Simulation summary

formula, system, method, remark, In 1s BE shift (initial state only) vs. mean In BE of the defect-free film [eV], initial-state ΔBE(In 1s) vs. the same atom without the defect [eV]
amorphous In-Zn oxide (In:Zn = 2:1), "In atom (with a share of the trapped electrons; neighbours O at 2.18, 2.19, 2.24 and 2.33 Å; nearest metal In at 3.14 Å; 2.86 Å from the defect) at interstitial H (charge -1; as a hydroxyl; nearest metals Zn at 2.3 Å, In at 2.5 Å, In at 2.7 Å, In at 2.8 Å and In at 2.9 Å)", DFT (r2SCAN), "not checked against measurements; a learned potential made the glass; it may ionize in a larger cell; metals trap two of the electrons, and in HSE06 such forms are almost never as stable as charge +1; without the cell's charged background, about 0.2 eV higher per unit of positive charge; with the core hole its sign may differ", 0.57, 0.15
amorphous In-Zn-O with In:Zn = 1:1, "In atom (bonded to 5 O; to 6 O without the defect; 2.46 Å from the defect) at an O vacancy (charge 0; the missing O was bonded to 4 In; nearest metals In at 1.4 Å, In at 2.0 Å, In at 2.4 Å, In at 2.5 Å and Zn at 3.3 Å)", DFT (r2SCAN), not checked against measurements; a learned potential made the glass; with the core hole its sign may differ, 0.59, 0.46
amorphous In-Ga oxide (In:Ga = 1:2), "In atom (bonded to 6 O; to 5 O without the defect; 3.56 Å from the defect) at interstitial H (charge -1; as a hydroxyl; nearest metals Ga at 2.3 Å, In at 2.5 Å, In at 2.5 Å, In at 2.8 Å and Ga at 3.1 Å)", DFT (r2SCAN), "not checked against measurements; a learned potential made the glass; metals trap two of the electrons, and in HSE06 such forms are almost never as stable as charge +1; includes a lasting rearrangement of the glass; without the cell's charged background, about 0.2 eV higher per unit of positive charge; with the core hole its sign may differ", -0.33, 0.12
amorphous In-Ga-Zn oxide (In:Ga:Zn = 4:1:1), "In atom (bonded to 5 O; 2.87 Å from the defect) at an O vacancy holding two H (charge +2; as one H on metal and a hydroxyl; the missing O was bonded to 4 In; nearest metals In at 2.1 Å, In at 2.3 Å, In at 2.5 Å, In at 2.6 Å and Ga at 3.3 Å)", DFT (r2SCAN), "not checked against measurements; a learned potential made the glass; without the cell's charged background, about 0.2 eV higher per unit of positive charge; with the core hole its sign may differ", 0.16, 0.59